Calculated properties

Formula	Case	Functional	Remark	Activation barrier relative to the adsorbed reactants [eV]
amorphous SiO2 with 1.4 free OH per nm²	etch step (*O)3Si(OH) + HF(g) → (*O)2SiF(OH) + *OH (HF breaking the Si-O back bond), at the Si that starts bonded to O at 1.62, O at 1.63, O at 1.65 and O at 1.66 Å, whose 1.66 Å bond breaks, 1.45 nm² cell	r2SCAN+rVV10	this method missed its lab check on barriers; one patch of a glass that a learned potential made; one site of one small amorphous model; the surface is metastable, as it has a lower form	0.74